With SCAN, we obtain for O<sub>4</sub>SiTi [F-43m] a computed electronic band gap of 4.64 eV.

Calculations on ordered In<sub>0.5</sub>Ga<sub>1.5</sub>O<sub>3</sub> [Cm] with MACE-MPA-0 (machine-learned potential) yield a volume per atom of 11.8 Å^3/atom.

Calculations on rhombohedral Cl<sub>3</sub>CsGe [R3m] (+1.5% uniaxial strain along [1-100]) with HSE06@PBE yield a computed minimum direct band gap of 2.833 eV.

Calculations on ordered Sn<sub>0.5</sub>Ge<sub>0.5</sub> [P6<sub>3</sub>mc] (-1.6% uniaxial strain along [11-20]) with PBE yield a lowest zone-center optical phonon frequency (negative if imaginary) of 37.02 cm-1.

With PBEsol, we obtain for CNbZr [P3m1] a volume per atom of 15.1 Å^3/atom.

With MACE-MPA-0 (machine-learned potential), we obtain for Ni2Cu3 [R-3m] (+1% uniaxial strain along [0001]) a volume per atom of 11.5 Å^3/atom.

Calculations on Na4Cd2CS2 [P4/mmm] with PBE (remark: without LO-TO splitting) yield a highest phonon wavenumber at q = 0 (without LO–TO splitting) of 305 cm-1.

Calculations on V2RhO5 [Cmcm] with r2SCAN yield a net magnetic moment μ of 0.38 μ_B/atom.

With HSE06@PBE, we obtain for rutile ZnF2 [P42/mnm] (+3% uniaxial strain along [001], other dimensions held) a computed electronic band gap of 5.78 eV. Experiment gives unstrained ZnF2 (P42/mnm) a band gap of 7.0 eV.

With PBEsol, we obtain for IrAuRuAl [Pmmm] (at 9 GPa) a lattice parameter along the a axis of 3.582 angstrom, a b lattice parameter of 3.926 angstrom, a c of 3.960 angstrom, a ρ of 15.42 g cm⁻³, an average distance from each atom to its closest neighbor of 2.657 angstrom and an average distance from the Ir site to its 12 nearest neighbors of 2.705 angstrom.

With r2SCAN, we obtain for BiCoTi [F-43m] a lowest zone-center optical phonon frequency (negative if imaginary) of 205.1 cm-1.

Calculations on a free-standing 2D crystal of BrIP<sub>2</sub>Pb<sub>2</sub>Sn<sub>2</sub> with r2SCAN+D3(BJ) (remark: doubtful) yield a CBM depth below vacuum of 4.18 eV.